Crystal & Space group & System & Method & Remark & Result \\
\hline
alpha-quartz SiO$_{2}$ & - & O$_\text{i}$-Zr$_\text{Si}$ complex, defect charge of 0 & r²SCAN & such values missed their lab check & initial-state O 1s core-level binding energy shift relative to the pristine crystal for an atom 3.7 Å from the defect center -0.01 eV; initial-state Si 2p core-level binding energy shift relative to the pristine crystal for an atom 3.9 Å from the defect center 0.07 eV; initial-state O 1s core-level binding energy shift relative to the pristine crystal for an atom 4.2 Å from the defect center -0.02 eV \\
monoclinic HfO$_{2}$ & - & Te$_\text{O}$, charge state 0, at the O site coordinated by 3 Hf at 2.04–2.14 Å & r²SCAN & such values missed their lab check & initial-state O 1s core-level binding energy shift relative to the pristine crystal for an atom 2.7 Å from the defect center -0.26 eV; initial-state O 1s core-level binding energy shift relative to the pristine crystal for an atom 2.8 Å from the defect center -0.31 eV; initial-state ΔE$_{B}$(O 1s), defective minus perfect crystal, for a single atom 2.9 Å from the defect centre (lower signed value of 2 site types there) -0.20 eV; initial-state ΔE$_{B}$(O 1s) w.r.t. perfect crystal (avg. of 2 atoms at r = 2.9 Å from defect center, higher-valued of 2 site types at this r) -0.09 eV; initial-state O 1s core-level shift (CLS, binding-energy scale) from the perfect lattice for one atom in the shell 3.0 Å from the defect center, ranked 3rd of the shell's 3 site classes by decreasing value -0.17 eV; initial-state O 1s core-level shift (ΔBE) from pristine bulk for one atom in the shell 3.0 Å from the defect center, ranked 2nd of the shell's 3 site classes by decreasing value -0.03 eV \\
sapphire (Al$_{2}$O$_{3}$) & - & N$_\text{O}$-Ge$_\text{Al}$ complex, defect charge of 0 & r²SCAN & such values missed their lab check & initial-state O 1s core-level binding energy shift relative to the pristine crystal for an atom 2.2 Å from the defect center 0.23 eV; initial-state ΔE$_{B}$(O 1s), defective minus perfect crystal, for a single atom 2.3 Å from the defect centre (lower signed value of 2 site types there) 0.34 eV; initial-state ΔE$_{B}$(O 1s) w.r.t. perfect crystal (avg. of 2 atoms at r = 2.3 Å from defect center, higher-valued of 2 site types at this r) 0.66 eV; initial-state O 1s core-level binding energy shift relative to the pristine crystal for an atom 2.8 Å from the defect center -0.24 eV; initial-state O 1s core-level binding energy shift relative to the pristine crystal for an atom 2.9 Å from the defect center 0.45 eV; initial-state E$_{B}$(defective) − E$_{B}$(pristine) for O 1s, averaged over 2 atoms 3.0 Å from the defect center -0.09 eV \\
monoclinic ZrO2 & P21/c & N on O's site next to Si on Zr's site, charge -1, on the O site with 4 Zr at 2.15 to 2.27 Å & r²SCAN & such values missed their lab check & initial-state O 1s core-level binding energy shift relative to the pristine crystal for an atom 3.2 Å from the defect center -0.78 eV; initial-state O 1s core-level binding energy shift relative to the pristine crystal for an atom 3.4 Å from the defect center -0.11 eV; initial-state O 1s core-level binding energy shift relative to the pristine crystal for an atom 3.6 Å from the defect center -0.29 eV; initial-state O 1s core-level binding energy shift relative to the pristine crystal for an atom 3.9 Å from the defect center -0.20 eV; initial-state O 1s core-level binding energy shift relative to the pristine crystal for an atom 4.8 Å from the defect center -0.37 eV; initial-state O 1s core-level binding energy shift relative to the pristine crystal for an atom 5.1 Å from the defect center -0.35 eV \\
HfZrO4 & Pc & Y on Zr's site, polar orthorhombic phase, Hf and Zr in alternate (001) planes, charge -1 & r²SCAN & such values missed their lab check & initial-state ΔE$_{B}$(O 1s), defective minus perfect crystal, for a single atom 2.2 Å from the defect centre (lower signed value of 2 site types there) -0.53 eV; initial-state O 1s core-level binding energy shift relative to the pristine crystal for an atom 2.2 Å from the defect center (higher value of 2 inequivalent site types at that distance) -0.40 eV; O 1s BE(defective) − BE(pristine), initial state only, 2-atom mean for the lower-valued of 2 kinds of site at 2.3 Å from the defect centre -0.42 eV; initial-state ΔE$_{B}$(O 1s) w.r.t. perfect crystal (avg. of 2 atoms at r = 2.3 Å from defect center, higher-valued of 2 site types at this r) -0.34 eV; initial-state O 1s core-level binding energy shift relative to the pristine crystal for an atom 2.4 Å from the defect center -0.28 eV; initial-state O 1s core-level binding energy shift relative to the pristine crystal for an atom 3.1 Å from the defect center -0.11 eV \\